Calculated properties

formula, case, method, remark, result
Si4O5N2 in non-crystalline form, "one NH3 molecule, at the migration bottleneck of one glass model, centred 2.31 Å from the nearest atom before gas insertion, tightest contact 1.96 Å from guest H to host O", r2SCAN+rVV10, "a learned potential made the glass; one of the path's saddles is unconfirmed, so the barrier may be too low", length of the jump through the saddle point 0.9 Å; largest net atomic displacement in the glass network on barrier crossing 0.3 Å; ΔE‡ for that one hop from the shallower to the deeper site (coarser settings) 0.00 eV; activation energy for that single hop out of the deeper well (coarser computational settings) 0.22 eV
amorphous SiO2 with 4.1 OH/nm², "reaction O-H* + HfCp(NMe2)3 → O-Hf(C5H5)(NMe2)2* + HNMe2 (HfCp(NMe2)3 = (cyclopentadienyl)tris(dimethylamido)hafnium) at a full inhibitor layer of benzotriazole (bound by benzotriazole + OH* → C6H4N3* + H2O; 2.1 per nm²), less one molecule per cell,, surface cell area 1.45 nm², p = 10 Pa", transition-state theory on optB88-vdW//r2SCAN+rVV10, "not checked against measurements; from a constrained structure, not a true saddle; one patch of a glass that a learned potential made; the reference layer relaxed to a lower form; the slab has a lower form; with estimated vibrations", "log10 of the net turnover frequency in s⁻¹ at 150 °C, neglecting competing reactions 4.1; log10 of the net turnover frequency in s⁻¹ at 250 °C, neglecting competing reactions 4.0; log10 of the net turnover frequency in s⁻¹ at 350 °C, neglecting competing reactions 3.5"
fluorinated α-phase Al2O3(0001) with 15.3 F per square nanometre, "reaction Al(CH3COO)* + 2 F* → Al vacancy + AlF2(CH3COO)(g) at a top Al atom (originally bonded to 3 O and 3 F), 1.37 nm^2 surface supercell", r2SCAN+rVV10, not checked against measurements, E_des of the etch product 3.67 eV
NiO(Me-amd)* → Ni(Me-amd)* + O* on Ni(111), "Me-amd: N,N'-dimethylacetamidinate", rev-vdW-DF2, -, TS Ni···O distance (bond cleavage) 2.39 Å; TS imaginary mode frequency with a frozen slab (absolute value) 83 cm^-1; net adsorbate charge at the transition state from Bader analysis -0.96 e; ZPE correction to the forward barrier 0.02 eV